Within r2SCAN with HSE06 band edges, the V_{Mo} defect in Al2 Mo1 O6 [P4₂/mnm] (in the growth that favours it most) is found to have a formation energy E_f of the defect with charge -6 for a Fermi level at the top of the valence band of 23.01 eV. Within r2SCAN+rVV10 with HSE06 band edges, the O_{Cl} defect in Cl3 I1 [P2₁/c] (site 4e at 0.25 0.75 0.3, in equilibrium with the phases into which the crystal would decompose) is found to have a formation energy E_f of the defect with charge +1 for a Fermi level at the top of the valence band of 1.30 eV, a formation energy E_f of the defect with charge 0 for a Fermi level at the top of the valence band of 1.79 eV and a formation energy E_f of the defect with charge -1 for a Fermi level at the top of the valence band of 3.37 eV.